Ba4SbSe2 (I4_1/amd, No. 141) / HSE06 hybrid DFT / computed bandgap: 0.00 eV
Ti6ZnIn3 (P2_1/m, No. 11) / r2SCAN meta-GGA / computed bandgap: 0.00 eV
TiMnNiAl (F-43m, No. 216) / HSE06 hybrid DFT / computed bandgap: 0.49 eV
Y4CoB14 (P4/mnc, No. 128) / r2SCAN meta-GGA / computed bandgap: 0.00 eV